Calculated properties

Task: estimate the HSE06 ΔSCF on r2SCAN+rVV10 geometries result for an F atom (bonded to Mo, and to Hf of the surface; one of 3 alike) of intact adsorbed MoF6 on fluorinated (001)-oriented m-HfO₂ slab with 7.6 bridge-bonded F atoms per nm² (adsorbed at a surface density of 0.95 × 10¹⁴ per cm²) (remark: its lab check passed, but had no case like this; one of several forms of this termination; the surface is metastable, as it has a lower form; partly dissociated, with a bond stretched by over 18%; at best metastable, as a reacted form is lower).
Answer: core-level F 1s binding energy (from the vacuum level of the adsorbate-free surface, calibrated to one measured line) 691.12 eV